Simulation summary

formula  case  method  remark  result
pristine Ir(111)  ordered monolayer of the thiol C10H5F17S (R-SH → RS* + ½ H2, R = 1H,1H,2H,2H-perfluorodecyl)  BEEF-vdW on rev-vdW-DF2 geometries  not checked against measurements; a thicker slab probably binds a little more strongly; a small difference, which magnifies errors  reaction energy ΔEr per molecule inserted into the monolayer (from 2.24 to 2.62 molecules/nm², negative if downhill) -3.1 eV; reaction energy ΔEr per molecule inserted into the monolayer (from 2.62 to 3.14 molecules/nm², negative if downhill) -1.8 eV
bare tetragonal SrTiO3(001), SrO-ended  ordered monolayer of the amine C18H39N (R-NH2 → RNH2*, R = octadecyl)  r²SCAN+rVV10 on rev-vdW-DF2 geometries  not checked against measurements; a small difference, which magnifies errors  reaction energy ΔEr per molecule inserted into the monolayer (from 3.30 to 4.95 molecules/nm², negative if downhill) -2.3 eV
bare rutile TiO2(110)  ordered monolayer of the phosphonic acid C11H25O4P (R-PO(OH)2 → RPO3H* + H*, R = 11-hydroxyundecyl, H* on a surface anion)  r²SCAN+rVV10 on rev-vdW-DF2 geometries  not checked against measurements; sensitive to the slab's thickness; a small difference, which magnifies errors; at one density or more, protons moved, so the layer isn't quite the equation's product  reaction energy ΔEr per molecule inserted into the monolayer (from 2.61 to 3.49 molecules/nm², negative if downhill) -3.3 eV
hydroxylated α-phase Al2O3 (1-102) bearing 4.1/nm² terminal OH and 4.1/nm² bridging OH  ordered monolayer of the aminosilane C10H17NSi (O-H* + R-SiMe2(NMe2) → O-SiMe2R* + HNMe2, R = phenyl)  r²SCAN+rVV10 on rev-vdW-DF2 geometries  not checked against measurements; a small difference, which magnifies errors  reaction energy ΔEr per molecule inserted into the monolayer (from 2.05 to 2.74 molecules/nm², negative if downhill) -0.4 eV
pristine Au(111)  ordered monolayer of the carboxylic acid C7H5F9O2 (R-COOH → RCOO* + ½ H2, R = 1H,1H,2H,2H-perfluorohexyl)  BEEF-vdW on rev-vdW-DF2 geometries  not checked against measurements; without the herringbone reconstruction; a small difference, which magnifies errors  reaction energy ΔEr per molecule inserted into the monolayer (from 2.29 to 2.75 molecules/nm², negative if downhill) 0.2 eV; reaction energy ΔEr per molecule inserted into the monolayer (from 2.75 to 3.43 molecules/nm², negative if downhill) -0.2 eV
clean θ-TaN(0001) (Ta-terminated)  ordered monolayer of the phosphonic acid C6H7O3P (R-PO(OH)2 → RPO3H* + ½ H2, R = phenyl)  rev-vdW-DF2  not checked against measurements; the uncoated surface has a lower, rebuilt form; a small difference, which magnifies errors; at one density or more, a packing with broken molecules is lower, so the layer may not last; at one density or more, not every molecule is bonded to the surface; at one density or more, a ring has leant over, and binds through its carbons; at one density or more, a proton has passed between the heads, so the equation gives their average form  reaction energy ΔEr per molecule inserted into the monolayer (from 3.84 to 4.48 molecules/nm², negative if downhill) -2.4 eV
clean rutile SnO2 (110) surface  ordered monolayer of the phosphonic acid C4H11O3P (R-PO(OH)2 → RPO3H* + H*, R = butyl, H* on a surface anion)  rev-vdW-DF2  not checked against measurements; sensitive to the slab's thickness; a small difference, which magnifies errors; at one density or more, a proton has passed between the heads, so the equation gives their average form; at one density or more, protons moved, so the layer isn't quite the equation's product  reaction energy ΔEr per molecule inserted into the monolayer (from 2.33 to 3.11 molecules/nm², negative if downhill) -2.1 eV
pristine Ni(111)  ordered monolayer of the alkyne C10H18 (R-C≡CH → RCC* + ½ H2, R = octyl)  BEEF-vdW on rev-vdW-DF2 geometries  not checked against measurements; a small difference, which magnifies errors  reaction energy ΔEr per molecule inserted into the monolayer (from 3.85 to 4.81 molecules/nm², negative if downhill) -2.1 eV; reaction energy ΔEr per molecule inserted into the monolayer (from 4.81 to 5.50 molecules/nm², negative if downhill) -0.5 eV
bare monoclinic ZrO2(-111)  ordered monolayer of the amine C6H7N (R-NH2 → RNH2*, R = phenyl)  optB88-vdW on rev-vdW-DF2 geometries  not checked against measurements; a small difference, which magnifies errors  reaction energy ΔEr per molecule inserted into the monolayer (from 2.25 to 4.51 molecules/nm², negative if downhill) -1.1 eV
pristine AlN(10-10)  ordered monolayer of the phosphonic acid C2H7O3P (R-PO(OH)2 → RPO3H* + H*, R = ethyl, H* on a surface anion)  BEEF-vdW on rev-vdW-DF2 geometries  not checked against measurements; a small difference, which magnifies errors; at one density or more, protons moved, so the layer isn't quite the equation's product; at one density or more, the molecules pull a cation off the surface, and may etch it  reaction energy ΔEr per molecule inserted into the monolayer (from 3.24 to 4.32 molecules/nm², negative if downhill) -2.5 eV
pristine Ag(111)  ordered monolayer of the amine C10H6F17N (R-NH2 → RNH2*, R = 1H,1H,2H,2H-perfluorodecyl)  rev-vdW-DF2  not checked against measurements; a small difference, which magnifies errors  reaction energy ΔEr per molecule inserted into the monolayer (from 2.32 to 2.78 molecules/nm², negative if downhill) -1.0 eV; reaction energy ΔEr per molecule inserted into the monolayer (from 2.78 to 3.47 molecules/nm², negative if downhill) -1.2 eV
bare Ta(110)  ordered monolayer of the thiol C6HF5S (R-SH → RS* + ½ H2, R = pentafluorophenyl)  BEEF-vdW on rev-vdW-DF2 geometries  not checked against measurements; a small difference, which magnifies errors; at one density or more, a packing with broken molecules is lower, so the layer may not last; at one density or more, a ring has leant over, and binds through its carbons  reaction energy ΔEr per molecule inserted into the monolayer (from 3.26 to 3.72 molecules/nm², negative if downhill) -3.3 eV
bare NiAl(110)  ordered monolayer of the carboxylic acid C12H22O2 (R-COOH → RCOO* + ½ H2, R = undec-10-enyl)  r²SCAN+rVV10 on rev-vdW-DF2 geometries  not checked against measurements; a small difference, which magnifies errors  reaction energy ΔEr per molecule inserted into the monolayer (from 3.46 to 4.33 molecules/nm², negative if downhill) -2.6 eV
pristine Nb(110)  ordered monolayer of the thiol C8H18S (R-SH → RS* + ½ H2, R = octyl)  BEEF-vdW on rev-vdW-DF2 geometries  not checked against measurements; a small difference, which magnifies errors  reaction energy ΔEr per molecule inserted into the monolayer (from 3.72 to 4.34 molecules/nm², negative if downhill) -2.9 eV; reaction energy ΔEr per molecule inserted into the monolayer (from 4.34 to 5.21 molecules/nm², negative if downhill) -0.9 eV
pristine Ru(0001)  ordered monolayer of the sulfonic acid C10H5F17O3S (R-SO3H → RSO3* + ½ H2, R = 1H,1H,2H,2H-perfluorodecyl)  rev-vdW-DF2  not checked against measurements; a small difference, which magnifies errors  reaction energy ΔEr per molecule inserted into the monolayer (from 2.27 to 2.65 molecules/nm², negative if downhill) -3.5 eV; reaction energy ΔEr per molecule inserted into the monolayer (from 2.65 to 3.17 molecules/nm², negative if downhill) -2.7 eV
bare Pt(111)  ordered monolayer of the carboxylic acid C12H25NO2 (R-COOH → RCOO* + ½ H2, R = 11-aminoundecyl)  optB88-vdW on rev-vdW-DF2 geometries  not checked against measurements; a small difference, which magnifies errors  reaction energy ΔEr per molecule inserted into the monolayer (from 3.75 to 4.28 molecules/nm², negative if downhill) -1.5 eV; reaction energy ΔEr per molecule inserted into the monolayer (from 4.28 to 5.00 molecules/nm², negative if downhill) -1.7 eV
bare β-Ga2O3(010)  ordered monolayer of the thiol C4H10S (R-SH → RS* + H*, R = butyl, H* on a surface anion)  r²SCAN+rVV10 on rev-vdW-DF2 geometries  not checked against measurements; the uncoated surface has a lower, rebuilt form; a small difference, which magnifies errors  reaction energy ΔEr per molecule inserted into the monolayer (from 1.46 to 2.91 molecules/nm², negative if downhill) -2.3 eV; reaction energy ΔEr per molecule inserted into the monolayer (from 2.91 to 4.37 molecules/nm², negative if downhill) -1.6 eV
H-terminated Si(110) (one H per surface Si atom)  ordered monolayer of the alkyne C6H10 (Si-H* + R-C≡CH → Si-CH=CHR*, R = butyl)  BEEF-vdW on rev-vdW-DF2 geometries  not checked against measurements; a small difference, which magnifies errors  reaction energy ΔEr per molecule inserted into the monolayer (from 3.19 to 4.79 molecules/nm², negative if downhill) -2.0 eV
HfO2(001) (monoclinic, clean surface)  ordered monolayer of the phosphonic acid C6H6F9O3P (R-PO(OH)2 → RPO3H* + H*, R = 1H,1H,2H,2H-perfluorohexyl, H* on a surface anion)  rev-vdW-DF2  not checked against measurements; the surface may rebuild to a lower form; a small difference, which magnifies errors; at one density or more, protons moved, so the layer isn't quite the equation's product; at one density or more, includes a rearrangement of the surface  reaction energy ΔEr per molecule inserted into the monolayer (from 1.90 to 2.53 molecules/nm², negative if downhill) -2.8 eV; reaction energy ΔEr per molecule inserted into the monolayer (from 2.53 to 3.79 molecules/nm², negative if downhill) -3.2 eV
adsorbate-free wurtzite-structure ZnO(10-10)  ordered monolayer of the thiol C6HF5S (R-SH → RS* + H*, R = pentafluorophenyl, H* on a surface anion)  rev-vdW-DF2  not checked against measurements; a small difference, which magnifies errors  reaction energy ΔEr per molecule inserted into the monolayer (from 2.39 to 2.98 molecules/nm², negative if downhill) -2.3 eV; reaction energy ΔEr per molecule inserted into the monolayer (from 2.98 to 3.98 molecules/nm², negative if downhill) -1.8 eV
pristine Rh(111)  ordered monolayer of the alcohol C10H5F17O (R-OH → RO* + ½ H2, R = 1H,1H,2H,2H-perfluorodecyl)  BEEF-vdW on rev-vdW-DF2 geometries  not checked against measurements; a small difference, which magnifies errors  reaction energy ΔEr per molecule inserted into the monolayer (from 2.30 to 2.68 molecules/nm², negative if downhill) -2.0 eV; reaction energy ΔEr per molecule inserted into the monolayer (from 2.68 to 3.22 molecules/nm², negative if downhill) -0.5 eV
bare hexagonal La2O3(0001)  ordered monolayer of the phosphonic acid C8H19O3P (R-PO(OH)2 → RPO3H* + H*, R = octyl, H* on a surface anion)  optB88-vdW on rev-vdW-DF2 geometries  not checked against measurements; a small difference, which magnifies errors; at one density or more, protons moved, so the layer isn't quite the equation's product; at one density or more, includes a rearrangement of the surface  reaction energy ΔEr per molecule inserted into the monolayer (from 2.99 to 3.74 molecules/nm², negative if downhill) -4.4 eV; reaction energy ΔEr per molecule inserted into the monolayer (from 3.74 to 4.99 molecules/nm², negative if downhill) 0.1 eV
pristine Cu(100)  ordered monolayer of the alcohol C4H10O (R-OH → RO* + ½ H2, R = butyl)  r²SCAN+rVV10 on rev-vdW-DF2 geometries  not checked against measurements; a small difference, which magnifies errors  reaction energy ΔEr per molecule inserted into the monolayer (from 3.94 to 4.51 molecules/nm², negative if downhill) -1.0 eV; reaction energy ΔEr per molecule inserted into the monolayer (from 4.51 to 5.26 molecules/nm², negative if downhill) -1.0 eV
pristine W(110)  ordered monolayer of the carboxylic acid C12H24O3 (R-COOH → RCOO* + ½ H2, R = 11-hydroxyundecyl)  r²SCAN+rVV10 on rev-vdW-DF2 geometries  not checked against measurements; a small difference, which magnifies errors; at one density or more, a carboxylate has bent over, and binds through its carbon too  reaction energy ΔEr per molecule inserted into the monolayer (from 4.04 to 4.72 molecules/nm², negative if downhill) -3.8 eV